Computed values

FrHgCmSe3 (Cmcm, No. 63)
functional: r2SCAN+rVV10
occupied Se 4p band center relative to the valence band maximum: -1.67 eV

CsNiPS4 (I4/mcm, No. 140)
functional: r2SCAN+rVV10
occupied S 3p band center relative to the valence band maximum: -3.35 eV

RbPuGe2Cl8 (P-1, No. 2)
functional: r2SCAN+U
occupied Ge 4s band center relative to the valence band maximum: -5.79 eV
number of electrons in occupied 4p states per Ge atom: 1.5
number of electrons in occupied 3p states per Cl atom: 5.4
occupied Cl 3p band center relative to the valence band maximum: -2.60 eV

KGdMnS3 (Cmcm, No. 63)
functional: r2SCAN+rVV10
occupied Mn 3d band center relative to the valence band maximum: -2.45 eV
number of electrons in occupied 3p states per S atom: 4.9
occupied S 3p band center relative to the valence band maximum: -2.30 eV

PbY2I2 (P-3m1)
functional: r2SCAN+rVV10
occupied I 5p band center relative to the valence band maximum: -4.06 eV

Na2BaGeTe4 (I-42m, No. 121)
functional: r2SCAN+rVV10
occupied Te 5s band center relative to the valence band maximum: -10.55 eV
number of electrons in occupied 5p states per Te atom: 4.8
occupied Te 5p band center relative to the valence band maximum: -1.97 eV

Rb2Na2PaSe4 (C2/m, No. 12)
functional: r2SCAN+rVV10
occupied Se 4p band center relative to the valence band maximum: -2.56 eV

Cs2PbZnCl6 (Fm-3m, No. 225)
functional: r2SCAN+rVV10
occupied Zn 3d band center relative to the valence band maximum: -5.73 eV
number of electrons in occupied 3p states per Cl atom: 5.6
occupied Cl 3p band center relative to the valence band maximum: -2.04 eV

C14H12Br2S3 (P2_12_12, No. 18)
functional: r2SCAN+rVV10
occupied Br 4p band center relative to the valence band maximum: -2.66 eV

Cu2CdSiSe2S2 (C2, No. 5)
functional: DFT-r2SCAN
occupied Se 4p band center relative to the valence band maximum: -3.59 eV
number of electrons in occupied 3p states per S atom: 4.9
occupied S 3p band center relative to the valence band maximum: -4.25 eV

RbLa2Br7 (Cmmm)
functional: r2SCAN+rVV10
occupied Br 4p band center relative to the valence band maximum: -1.67 eV

LiHgPaCl6 (P-31c)
functional: r2SCAN+rVV10
occupied Cl 3p band center relative to the valence band maximum: -3.03 eV

Cu2TeSeS2 (Cmc2_1, No. 36)
functional: DFT-r2SCAN
occupied Se 4p band center relative to the valence band maximum: -3.45 eV
number of electrons in occupied 3p states per S atom: 4.7
occupied S 3p band center relative to the valence band maximum: -4.34 eV

SrLaCuS3 (Cmcm, No. 63)
functional: DFT-r2SCAN
occupied S 3p band center relative to the valence band maximum: -2.49 eV

C14H8Br2S2 (C2/c)
functional: r2SCAN+rVV10
occupied Br 4p band center relative to the valence band maximum: -3.06 eV

MgIn2Te4 (P-42m)
functional: r2SCAN+rVV10
occupied Te 5p band center relative to the valence band maximum: -1.83 eV